Simulation summary

MoYSbO₆ (P4̄2₁m) by r2SCAN+U+rVV10 -> shear modulus μ 34 GPa, E 86 GPa
PtSi₂(111) (P2₁/c), slab: large by BEEF-vdW, on RPBE's structures -> H adsorption energy (BEEF-vdW) -0.51 eV, CO adsorption energy (BEEF-vdW) -0.68 eV, hydrogen adsorption energy minus CO adsorption energy calculated with the BEEF-vdW functional 0.17 eV
Hf₂Sc₄C₄NBr (P3̄m1) by r2SCAN -> mean atomic volume 14 Å³ per atom
Al₁₁Ga₄Li₅O₁₀N₁₀ (Pmc2₁) by HSE06 -> calculated Eg (direct) 5.01 eV, calculated band-gap energy (incl. SOC) 5.01 eV, mass density 3.63 g/cm^3, formation energy ΔEcp relative to the most competing phases 36 meV/atom
Hg₃Bi₂OF₁₀ (P1) by r2SCAN+rVV10 -> shear modulus μ 22 GPa, E 60 GPa
RhVO₄ (rhodium vanadate) (I4₁md) by r2SCAN+U -> μ0M 0.00 T
Zn₁₂Li₁₄N₁₃ (P1) by r2SCAN -> shear modulus μ 91 GPa, E 218 GPa
Pb₃AgMg₄ (P4/mmm) by r2SCAN -> mass density 7.25 g/cm^3, formation energy ΔEcp relative to the most competing phases 63 meV/atom, cohesion energy 2.36 eV/atom, electronic density of states at the Fermi level N(EF) 0.35 per eV per atom